Simulation summary

compound, symmetry, case, theory, remark, magnetic moment [μB per atom]
Cu1 O7 S2, No. 2, -, r2SCAN meta-GGA, -, 0.10
Al2 Co4 Mo1 Ta1, No. 123, +0.75% biaxial strain in the (001) plane, MGGAC, -, 0.62
Na3 Ni1 O2, No. 136, spins alternating (001) planes, HSE06 hybrid DFT, -, 0.00
Cu2 Mn1 Zn1, No. 123, -0.5% biaxial strain in the (001) plane, HSE06 hybrid DFT, -, 0.00
Cr2 Rh3 Ru3 Zn4, No. 47, -, r2SCAN meta-GGA, doubtful, 0.37
As2 Mg6 Mn1, No. 189, -1.5% uniaxial strain along [0001], TPSS, -, 0.42
Co1 Mo1 Pt2, No. 25, spins up-down-up-down, WC, -, 0.00
Mn3 Pt1, No. 115, "+1.6% uniaxial strain along [100], other dimensions held", r2SCAN meta-GGA, -, 0.00
Co1 In4, No. 72, on the lattice of Mg4Co, r2SCAN meta-GGA, doubtful, 0.23
Se5 Te3 V1 Zr3, No. 156, -, HSE06 hybrid DFT, -, 0.12
Ba2 Fe2 H2 O1 Se2, No. 139, -, DFT-LDA, -, 0.87
Cr1 Fe3 Se4, No. 215, -, DFT-LDA, doubtful, 0.96
Br2 Ni1 O2 Sr2, No. 139, spins alternating (001) planes, r2SCAN+D3(BJ), -, 0.00
S1 Te3 V1 W1, No. 156, spins ferromagnetic, r2SCAN+rVV10, -, 0.16
CoSnNi6, P4/mmm, -, SOGGA, -, 0.50
Ba1 Ni1 O6 Sr1 V1, No. 216, -, HSE06 hybrid DFT, -, 0.10